Simulation summary

orthorhombic B4P3N in Imm2 by r2SCAN+rVV10 → a-axis length 6.090 Å, unit-cell parameter b 7.365 Å, c lattice constant 5.235 Å, density 2.124 g cm⁻³, ⟨d_NN⟩ 1.638 Å, minimum first-shell distance around B 1.463 Å
cubic CuAgLaCa in F-43m by r2SCAN → a-axis length 7.349 Å, density 5.864 g cm⁻³, ⟨d_NN⟩ 3.182 Å
SiSSe in Ima2, +2% biaxial strain in the (010) plane by HSE06+D3 → a-axis length 5.794 Å, unit-cell parameter b 10.27 Å, c lattice constant 5.843 Å, density 2.657 g cm⁻³, ⟨d_NN⟩ 2.186 Å, minimum first-shell distance around Se 2.275 Å; vs observed: unstrained SiSSe (phase not stated): density 2.67 g/cm³ (orthorhombic, shock-synthesised, X-ray density)
rhombohedral ordered In0.2Ga0.6Al0.2N in R3m, +0.8% (0001) biaxial strain by HSE06 → a-axis length 3.252 Å, c lattice constant 39.66 Å, density 5.775 g cm⁻³, ⟨d_NN⟩ 1.946 Å, minimum first-shell distance around Ga 1.921 Å, longest Ga bond length in the first coordination shell 1.983 Å
trigonal ordered MgSe0.5Te0.5 in P3m1, -1% (0001) biaxial strain by r2SCAN → a-axis length 4.347 Å, c lattice constant 7.196 Å, density 3.598 g cm⁻³, ⟨d_NN⟩ 2.623 Å, minimum first-shell distance around Te 2.734 Å, longest Te bond length in the first coordination shell 2.797 Å
trigonal Al2Ca2Se5 in P-3m1, +1% (0001) biaxial strain by HSE06+D3 → a-axis length 4.046 Å, c lattice constant 16.70 Å, density 3.709 g cm⁻³, ⟨d_NN⟩ 2.533 Å, minimum first-shell distance around Ca 2.857 Å, longest Ca bond length in the first coordination shell 2.922 Å
monoclinic Pb6SSe5 in C2/m, +1% (100) biaxial strain by HSE06 → a-axis length 7.459 Å, unit-cell parameter b 13.15 Å, c lattice constant 7.594 Å, density 7.914 g cm⁻³, ⟨d_NN⟩ 3.046 Å, minimum first-shell distance around Se 3.070 Å
tetragonal In2AgSc3 in P4/mmm by r2SCAN → a-axis length 3.396 Å, c lattice constant 11.22 Å, density 6.060 g cm⁻³, ⟨d_NN⟩ 3.019 Å